HSE06 run on tetragonal SrTiO3 (I4/mcm), Os on Ti's site, net spin 2 μB at charge 0 and 1 μB at charge -1 (remark: the carrier changes its orbital on the way; depends on the cell's size; may include a distortion of the host itself; from an extrapolated curve; such barriers missed their lab check, and real ones can be far lower) finished: classical thermal barrier for hole capture from the 1D configuration-coordinate model, starting charge state -1 = 1.75 eV
transition-state theory with Eckart tunneling on PW6B95-D3(BJ)//ωB97X-D3(BJ) run on protonolysis reaction BCl(CH₃)₂(g) + HCl(g) → BCl₂CH₃(g) + CH₄(g) (remark: the same calculation in ωB97M-V missed its lab check on rates) finished: log₁₀ of the rate coefficient in cm³ molecule⁻¹ s⁻¹ at 100 °C in the high-pressure limit = -28.2, log₁₀ of the rate coefficient in cm³ molecule⁻¹ s⁻¹ at 200 °C in the high-pressure limit = -25.1, log₁₀ of the rate coefficient in cm³ molecule⁻¹ s⁻¹ at 300 °C in the high-pressure limit = -23.0, log₁₀ of the rate coefficient in cm³ molecule⁻¹ s⁻¹ at 400 °C in the high-pressure limit = -21.5
HSE06 run on CaF2 (Fm-3m), vacancy of F, net spin 1 μB at charge 0 and 0 μB at charge -1 finished: acceptor ionization energy (0/-) = 8.55 eV, (0/-) level's depth below the conduction band minimum = 0.89 eV
TASK run on an O vacancy with added NH near the interface of Al2O3 on Al0.25Ga0.75N(0001), 0.8 Å into the amorphous Al2O3 from interface 1, the Ga face, (0001), of Al0.25Ga0.75N against Al2O3 (remark: one site in one model; one charge is only metastable; the glass itself may hold the carrier; the same calculation in HSE06 missed its lab check) finished: trap energy ET − EV for the +2/+1 transition, with respect to the Al₀.₂₅Ga₀.₇₅N valence band = -0.08 eV, trap energy ET − EV for the +2/0 transition, with respect to the Al₀.₂₅Ga₀.₇₅N valence band = -0.20 eV, trap energy ET − EV for the +1/0 transition, with respect to the Al₀.₂₅Ga₀.₇₅N valence band = -0.32 eV
transition-state theory with Eckart tunneling on PW6B95-D3(BJ)//ωB97X-D3(BJ) run on gas-phase ligand-exchange reaction SnH(CH₃)₃ + AlH₃ → SnH₂(CH₃)₂ + AlH₂(CH₃) (remark: not checked against measurements) finished: log₁₀ of the rate coefficient in cm³ molecule⁻¹ s⁻¹ at 100 °C in the high-pressure limit = -16.5, log₁₀ of the rate coefficient in cm³ molecule⁻¹ s⁻¹ at 200 °C in the high-pressure limit = -15.9, log₁₀ of the rate coefficient in cm³ molecule⁻¹ s⁻¹ at 300 °C in the high-pressure limit = -15.5, log₁₀ of the rate coefficient in cm³ molecule⁻¹ s⁻¹ at 400 °C in the high-pressure limit = -15.2
r2SCAN run on carbon-doped InAlP₂ (P-4m2) containing 3.4×10²⁰ cm⁻³ of substitutional C_In (3.12% of that sublattice), ordered-alloy crystal, periodically repeated neutral dopant, fixed undoped r2SCAN cell, mirror-only (m) site, no spin–orbit coupling (remark: not checked against measurements; another form is close in energy, and other methods may prefer it) finished: C character of the CBM = 0.9 %, exchange splitting of the conduction band minimum (minority minus majority spin) = 0.004 eV
HSE06 run on ZnInGaO₄ (R3m, No. 160), Ga-site Pt, ordered approximant, zero net defect charge, unpaired electrons: 1 (remark: its small supercell probably lowers the symmetry) finished: on-site IFC of Pt (softest axis) = 14.4 eV/Å², on-site force constant of Pt along the intermediate principal axis = 26.7 eV/Å², Pt self-force constant along the stiffest principal axis = 36.1 eV/Å²
DLPNO-CCSD(T)/CBS//B3LYP-D4 plus ωB97M-V/SMD solvation run on reaction of H₂O₂ with Si(OH)₃(OSiH₃) in water to give H₂O and Si(OH)₂(OOH)(OSiH₃), 1 M in pure H2O, no dissociation, no explicit solvent waters (remark: checked against only a few measurements) finished: reaction free energy at 25 °C = 23.8 kJ mol⁻¹
r2SCAN+rVV10 run on copper cluster (n = 3) on a bare IrO₂(110) substrate, most stable of the structures adsorbed flat (remark: the thin slab distorts) finished: shortest Cu-Cu distance in the cluster = 2.44 Å, shortest distance to a surface O atom = 1.90 Å, net Bader charge of the cluster = 1.33 e, net spin magnetization of the cluster by Hirshfeld partitioning = 0.0 Bohr magnetons, cluster adhesion energy referenced to the unrelaxed gas-phase cluster in its supported shape (positive means bound) = 7.77 eV
r2SCAN on r2SCAN+rVV10 geometries run on LaAlO₃ (amorphous), reaction Al-O + HCl → Al-Cl + H-O of one molecule with one Al-O bond, attack on Al in one AlO4 unit, breaking a representative 1.73 Å bond to O with 2 Al and 2 La neighbors at 84°, 118° and 131° to that bond (remark: the same calculation in r2SCAN+rVV10 missed its lab check on reaction energies; a learned potential made the glass; other bonds change too; the search is unsure in glasses with a metal; the molecule falls apart with no barrier; the attacked bond doesn't fully break; includes a lasting rearrangement of the glass) finished: product-state energy with the free molecule plus empty glass as the zero of energy (negative = more stable) = 1.03 eV
DD-PBE0 on r2SCAN+rVV10 geometries run on a (110) superlattice of perovskite SrTiO3 and SrSnO3, 1 and 1 cation planes in turn, stress-free, space group P21 (remark: not checked against measurements) finished: theoretical energy band gap = 5.09 eV
HSE06 ΔSCF on r2SCAN+rVV10 geometries run on hydroxylated hexagonal (wurtzite) ZnO(10-10) with terminal OH at 3.0, bridging OH at 3.0 and H₂O at 3.0 per nm², Ti atom (in C9H21O3Ti; bonded to 3 O, and to O of the surface) of the adsorbed product of the step O-H* + Ti(OiPr)4 → O-Ti(OiPr)3* + iPrOH, adsorbed at an areal density of 0.75/nm² (remark: its lab check passed, but had no case like this; its calibration, in a metal, may not carry over; the product may have lower forms; less sure, as electrons probably drifted into a level that the hole pulls down; less sure for a transition metal in a compound) finished: Ti 2p3/2 BE (vs. E_vac of the adsorbate-free surface, one-point calibration to experiment) = 461.56 eV
optB88-vdW//rev-vdW-DF2 run on reaction Hf(HN(CH3)2)(NH2)(Cp)* → Hf(NH2)(Cp)* + HN(CH3)2* on Hf/N-terminated HfN(100) (remark: this method puts whole depositions too far uphill) finished: reaction energy with each species adsorbed separately = -0.79 eV
r2SCAN+rVV10 run on α-cristobalite SiO₂(101) slab bearing 4.9 single silanols (≡Si-OH) per square nanometer of surface, band of the umbrella of CH3 bonded to Si (3 modes per cell) at the reacting site before the step O-SiMe3* + Al2Me6 → O-Al2Me5* + SiMe4 (earlier: SiMe3(NMe2) binds at O-H and loses NMe2 as HNMe2), supercell cross-section 1.6 nm² (remark: not checked against measurements) finished: IIR per cell (E ⊥ surface) = 21 km/mol
PBEsol run on Ni (Fm-3m, No. 225), freestanding 1-nm-thick (111)-oriented thin film, 5-layer slab at 300 K, current in the [1-21] direction (remark: not checked against measurements) finished: G_ball/W (ΔEF = -0.2 eV) = 19.9 G₀/nm, G_ball/W (ΔEF = -0.1 eV) = 20.2 G₀/nm, G_ball/W (ΔEF = +0.1 eV) = 21.2 G₀/nm, G_ball/W (ΔEF = +0.2 eV) = 19.3 G₀/nm
HSE06 run on interstitial O near the interface of amorphous Al2O3 on amorphous InGa3Zn2O8, 2.4 Å into the amorphous Al2O3 from interface 1, bonded to 3 Al + 1 O at charge 0, bonded to 4 Al at charge -2 (remark: one site in one model) finished: net spin moment of the cell at charge -1 = 1 Bohr magnetons, d_min of the O atom (bond to Al, q = -1) = 1.827 Å, Q(O) from IAO analysis, charge state -1 = -0.56 e, largest atomic Hirshfeld spin population, on O, charge state -1 = 0.66 Bohr magnetons